Calculated properties

GGA-PBE run on fluorite-type PtAl2 (space group Fm-3m), neutral Pt vacancy, 48-atom cell, Pt-rich finished: defect formation enthalpy ΔHf = 3.51 eV
r2SCAN+rVV10 run on A15 V3Si, neutral Si on the vanadium site, 32-atom cell, V-rich (remark: doubtful: it includes the strain energy of another functional's geometry) finished: defect formation enthalpy ΔHf = 1.93 eV
SevenNet-l3i5 (machine-learned potential) run on SnSiGe2 (space group R3m), neutral interstitial O, 32-atom cell, from the pure elements finished: defect formation enthalpy ΔHf = -2.00 eV
TPSS run on δ-Pd2Al3, neutral interstitial B, 30-atom cell, Al-rich (remark: doubtful: it includes the strain energy of another functional's geometry) finished: defect formation enthalpy ΔHf = 2.30 eV
MACE-MPA-0 (machine-learned potential) run on B-Ta2O5, neutral O vacancy defect (site 2 of 3), 28-atom cell, Ta-rich finished: defect formation enthalpy ΔHf = 0.87 eV
GGA-PBE run on hexagonal La2O3, neutral La vacancy defect, under +1% of biaxial strain in the (0001) plane, 30-atom cell, O-rich finished: defect formation enthalpy ΔHf = 3.39 eV
MACE-MPA-0+D3(BJ) (machine-learned potential) run on SnGe3Si2N8 (space group Pm), neutral N vacancy defect (site 4 of 8), 28-atom cell, from the pure elements finished: defect formation enthalpy ΔHf = 3.35 eV
r2SCAN+D4 run on η2-AlCu, neutral Al vacancy defect (next to 3 Al and 8 Cu), 30-atom cell, Cu-rich (remark: doubtful: it includes the strain energy of another functional's geometry) finished: defect formation enthalpy ΔHf = 1.47 eV
AM05 run on CaIn2As2 (space group P6_3/mmc), neutral interstitial Li, 30-atom cell, from the pure elements (remark: doubtful: it includes the strain energy of another functional's geometry) finished: defect formation enthalpy ΔHf = 0.02 eV
r²SCAN run on RuIrCo (space group P3m1), neutral Ru vacancy defect, 27-atom cell, from the pure elements (remark: doubtful: it includes the strain energy of another functional's geometry) finished: defect formation enthalpy ΔHf = 1.48 eV
GGA-PBE run on In3GaAl2P6 (space group P3m1), neutral P vacancy defect (site 3 of 6), 36-atom cell, from the pure elements (remark: doubtful: it includes the strain energy of another functional's geometry) finished: defect formation enthalpy ΔHf = 1.87 eV
PET-OMat-S (machine-learned potential) run on BaPtP (space group P2_13), neutral interstitial C, 24-atom cell, from the pure elements finished: defect formation enthalpy ΔHf = 2.34 eV
r²SCAN run on fluorite-type TiH2, neutral Ti vacancy defect, 48-atom cell, Ti-rich finished: defect formation enthalpy ΔHf = 2.20 eV
MACE-MPA-0+D3(BJ) (machine-learned potential) run on Ge2SiN4 (space group Cc), neutral N interstitial, 28-atom cell, from the pure elements finished: defect formation enthalpy ΔHf = 3.03 eV
GGA-PBEsol run on Pt2AgZn (space group Pmmm), neutral Pt on the Zn site, under +1% of biaxial strain in the (100) plane ({100} on the underlying tetragonal axes), 32-atom cell, from the pure elements finished: defect formation enthalpy ΔHf = 1.09 eV
PET-MAD-S 1.6 (machine-learned potential) run on NbSnS2 (space group P63/mmc), neutral Sn vacancy, 32-atom cell, from the pure elements finished: defect formation enthalpy ΔHf = 0.76 eV
MACE-MPA-0 (machine-learned potential) run on Ga6TeSe5, neutral Ga vacancy (next to 1 Ga, 2 Se and 1 Te) in a sheet, 36-atom cell, from the pure elements finished: defect formation enthalpy ΔHf = 1.84 eV
GGA-PBEsol run on Ta3Nb (space group Fm-3m), neutral Ta on the Nb site, 32-atom cell, Ta-rich finished: defect formation enthalpy ΔHf = 0.01 eV
GGA-PBEsol run on CaCdSi2O6 (space group C2/c), neutral O vacancy defect (site 1 of 3), 40-atom cell, from the pure elements finished: defect formation enthalpy ΔHf = 5.92 eV
SevenNet-l3i5 (machine-learned potential) run on GaAl5P6 (space group P1), neutral interstitial O, 48-atom cell, from the pure elements finished: defect formation enthalpy ΔHf = -1.81 eV
DFT-LDA run on In2GaP3 (space group Imm2), neutral P vacancy defect (next to 2 Ga and 2 In), 30-atom cell, from the pure elements (remark: doubtful: it includes the strain energy of another functional's geometry) finished: defect formation enthalpy ΔHf = 3.14 eV
PET-OMAD-S (machine-learned potential) run on 4H-Ge (space group P6_3/mmc), neutral vacancy (site 2 of 2), 72-atom cell, from the pure elements finished: defect formation enthalpy ΔHf = 1.93 eV
PET-OMat-S (machine-learned potential) run on ScAlCS (space group Pmm2), neutral S vacancy defect, 32-atom cell, from the pure elements finished: defect formation enthalpy ΔHf = 3.68 eV
GGA-PBEsol run on SnSiC2 (space group P3m1), neutral interstitial H, 32-atom cell, from the pure elements finished: defect formation enthalpy ΔHf = 2.00 eV
MACE-MPA-0 (machine-learned potential) run on MgZn2O3 (space group I-4m2), neutral Mg vacancy defect, under -2.4% of biaxial strain in the (001) plane, 30-atom cell, from the pure elements finished: defect formation enthalpy ΔHf = 6.68 eV
SCAN run on defect chalcopyrite ZnAl2Se4, neutral Al vacancy defect (site 1 of 2), 35-atom cell, from the pure elements (remark: doubtful: it includes the strain energy of another functional's geometry) finished: defect formation enthalpy ΔHf = 5.32 eV
MACE-MPA-0+D3(BJ) (machine-learned potential) run on In2O3 (space group R3m), neutral O vacancy defect (site 3 of 3), 35-atom cell, O-rich finished: defect formation enthalpy ΔHf = 3.27 eV
DFT-LDA run on GaAlN2 (space group P3m1), neutral Ga interstitial, 36-atom cell, from the pure elements (remark: doubtful: it includes the strain energy of another functional's geometry) finished: defect formation enthalpy ΔHf = 7.99 eV
GGA-PBEsol run on TaTi3Si4 (space group Pmmm), neutral Ti vacancy defect (site 1 of 3), 32-atom cell, from the pure elements finished: defect formation enthalpy ΔHf = 1.88 eV
GGA-PBEsol run on NbTi3Si4 (space group Pmmm), neutral Si vacancy defect (site 2 of 2), 32-atom cell, from the pure elements finished: defect formation enthalpy ΔHf = 2.25 eV
GGA-PBEsol run on Mg2SnSiN4 (space group I-4), neutral Mg on the Sn site, 32-atom cell, from the pure elements finished: defect formation enthalpy ΔHf = 2.07 eV
SevenNet-l3i5 (machine-learned potential) run on rhombohedral LaOF (space group R-3m), neutral La vacancy, 24-atom cell, from the pure elements finished: defect formation enthalpy ΔHf = 13.92 eV